crystal; space group; case; lab value; method; remark; formation energy [eV per atom]
rhombohedral Be4Pb3S3Te4; R3m; -; -; PET-OMat-S (machine-learned potential); -; -0.37
FeCoNi5; R3m; -; -; PET-OMat-S (machine-learned potential); -; -0.01
Bi2Te3O10; C2/c; -; -; GGA-PBEsol; -; -1.12
YHBrI; P-3m1; -; -; LDA; -; -1.73
cubic AgAlNiTi; F-43m; -; -; HSE06; -; -0.15
HfZrIn6; P4/nmm; -; -; SOGGA; doubtful: it includes the strain energy of another functional's geometry; -0.24
orthorhombic N6WZr3; Cmc21; -; -; PET-OMAD-S (machine-learned potential); -; -1.35
monoclinic Co2Fe2Ni5; C2/m; -; -; r²SCAN; doubtful: it includes the strain energy of another functional's geometry; -0.05
monoclinic Ge2InO7Sc; C2/m; -; -; r²SCAN; doubtful: it includes the strain energy of another functional's geometry; -2.33
orthorhombic Co3Pd5; Pmm2; -; -; SevenNet-0 (machine-learned potential); -; 0.05
trigonal NiS2; P-3m1; -; NiS2 (Pa-3): formation enthalpy = -140 kJ/mol, or -0.49 eV/atom (298 K); BEEF-vdW; -; -0.23
cubic RhRu7; Fm-3m; -; -; RPA@r2SCAN; -; 0.08
Bi3GaS3Te3; Pm; -; -; rev-vdW-DF2; -; -0.34
tetragonal Au3PbSr; P4/nmm; -; -; r²SCAN; -; -0.41
V5W3Pd4; I4mm; I4mm order with 67% unlike pairs; -; AM05; doubtful: it includes the strain energy of another functional's geometry; -0.09
rhombohedral Hf2RhV3; R-3m; -; -; r2SCAN+D3(BJ)-ATM; -; -0.37
trigonal Al2Cd2Te5; P-3m1; -; -; MACE-MPA-0+D3(BJ) (machine-learned potential); -; -0.30
tetragonal Fe4V5W; P4/mmm; -; -; GGA-PBEsol; -; -0.12
Ca6As3P; Cm; -; -; HSE06; doubtful: it includes the strain energy of another functional's geometry; -1.25
orthorhombic AuSbZr; Pnma; -; -; r²SCAN; -; -0.47
rhombohedral La3O3Se; R-3; -; -; GGA-PBEsol; -; -3.08
TaNbWMo; P4222; -; -; LDA; doubtful: it includes the strain energy of another functional's geometry; -0.11
rhombohedral CrMn2S6Si; R3; -; -; GGA-PBEsol; -; -0.63
Cu3PSe4; Pmn21; -; -; AM05; -; -0.03